{"compound": "thermal ALD of MoSi2 on Mo/Si-terminated tetragonal MoSi2(110) from Mo(N(CH3)2)4, then SiH2I2", "system": "doses: 10 Pa for 2 s then 100 Pa for 10 s, with 5 s purges", "method": "a mean-field microkinetic model on rev-vdW-DF2 (worse than guessing on published processes)", "remark": "this model missed its lab check; growth from the precursor alone may be false; the model has no sink for the precursor's carbon, so any that stays limits growth; some by-products' volatility is assumed; saturation is unsure, as dense layers rebuild the surface; no growth of MoSi2, with solid C favoured; that may be false, as this functional puts deposition too far uphill", "net Mo growth per cycle (200 °C) [atoms/nm²]": 0.085, "net Si growth per cycle (200 °C) [atoms/nm²]": 0.17}
{"compound": "MoO2(acac)2/Al(CH3)3 thermal ALD process for Mo on Mo(321)", "system": "doses: 10 Pa for 2 s then 100 Pa for 10 s, with 5 s purges, acac: acetylacetonate", "method": "a mean-field microkinetic model on optB88-vdW//rev-vdW-DF2 (worse than guessing on published processes)", "remark": "this model missed its lab check; every site acts as a step edge in the model; the precursor already loosens a ligand as it lands; the model has no sink for the precursor's carbon, so any that stays limits growth; saturation is unsure, as dense layers rebuild the surface; no growth of Mo, with solid C favoured; that may be false, as this functional puts deposition too far uphill", "net Mo growth per cycle (200 °C) [atoms/nm²]": 0.00, "net Mo growth per cycle (300 °C) [atoms/nm²]": 0.00}
{"compound": "thermal ABC-type ALD of Mo5Si3 (A = MoF6, B = Si2Cl6, C = H2) on Si-terminated Mo5Si3(110)", "system": "doses: 10 Pa for 2 s then 100 Pa for 10 s then 100 Pa for 10 s, with 5 s purges", "method": "a mean-field microkinetic model on r²SCAN+rVV10//rev-vdW-DF2 (worse than guessing on published processes)", "remark": "this model missed its lab check; saturation is unsure, as dense layers rebuild the surface; no growth of Mo5Si3, with solid MoF3 favoured; that may be false, as this functional puts deposition too far uphill", "net Mo growth per cycle (100 °C) [atoms/nm²]": 0.00, "net Si growth per cycle (100 °C) [atoms/nm²]": 0.00, "net Mo growth per cycle (200 °C) [atoms/nm²]": 0.00, "net Si growth per cycle (200 °C) [atoms/nm²]": 0.00}